First-principles data

| compound | case | method | remark | Cl-Y ICOHP (avg.), added Cl attached to 3 Y [eV] | mean ICOBI per Cl–Y bond, added Cl with 3 Y neighbors |
|---|---|---|---|---|---|
| initially bare bixbyite Y2O3(111) surface at an adsorbed HCl coverage of 3.1 nm⁻² | 1.94 nm² cell | r2SCAN+rVV10 | a rebuilt layer, which a real surface needn't reach; from a provisional projection | -2.14 | 0.31 |